Calculated properties

orthorhombic NbAuLi (No. 67); LDA; volume 16.1 Å³/atom
orthorhombic Ti₃CoIr₂Al₆ (No. 65), P = 5 GPa; PET-OMAD-S (machine-learned potential); volume 13.9 Å³/atom
orthorhombic HfTi₂N₂ (No. 71), P = 7.5 GPa; r2SCAN; volume 11.9 Å³/atom
NaRa2O6Br (Fm-3m), -1% biaxial strain in the (001) plane; PET-MAD-S 1.6+D3(BJ) (machine-learned potential); volume 13.8 Å³/atom
monoclinic ordered Hf₀.₅Zr₀.₅S₁.₂₅Te₀.₇₅ (No. 6); HSE06+D3(BJ); volume 24.2 Å³/atom
monoclinic Hf₃SnO₈ (No. 3); PBEsol+D3(BJ)-ATM; volume 11.9 Å³/atom
monoclinic SrRu₂S₄O₂ (No. 5), ε_biax = +2% in the (001) plane; r2SCAN; volume 19.2 Å³/atom
rhombohedral ordered Zn₀.₂₅Cd₀.₇₅S₀.₅Se₀.₅ (No. 160); r2SCAN; volume 20.6 Å³/atom